Simulation summary

An F atom (bonded to C; one of 3 alike) of intact adsorbed CF3COOH on bare m-HfO2(-111) surface (coverage 0.76 per nm²) was studied in HSE06 ΔSCF on r²SCAN+rVV10 geometries (remark: its lab check passed, but had no case like this; at best metastable, as a reacted form is lower; a bond of the surface opens), where its F 1s binding energy (referenced to the vacuum level of the adsorbate-free surface, calibrated to one measured line) equals 692.89 eV.